DFT results

[DFT-HSE06] missing O atom near the interface of amorphous La2O3 with amorphous HfO2, 0.5 Å into the amorphous La2O3 from interface 1, total charge 0, reaction: the O vacancy + H2 → 2 H on its cations (remark: one path at one site in one model; the H2 is bound to the site; not checked against measurements): FS energy referenced to the separated reactants, neutral site and gas-phase H2 = -2.04 eV